When a Sn substitutional on Ge (Sn_Ge) (site 5 of 5) in Ge5Si7 (R3) (1-in-10 replacement) is calculated with LDA (remark: doubtful: it includes the strain energy of another functional's geometry), the energy of substitution is 0.4 eV.

We ran PBEsol on the (010) CoFe3 surface (Cmmm) (8.1 Å thick film) and found that its magnetic moment is 2.4 μ_B/atom.

We ran r²SCAN on a (11-20) film of SrAlGe (about 11 Å thick (on the ordered crystal's own axes)) and found that its WF is 3.7 eV.

When a neutral Se antisite on the S site (Se_S) (site 4 of 7) in Sn3HfS7Se (P3m1) (36 atoms/cell) is calculated with PBE+D3(BJ), the average displacement of first-nearest-neighbor atoms away from the defect site is 0.037 Å and the largest host-atom relaxation distance is 0.041 Å.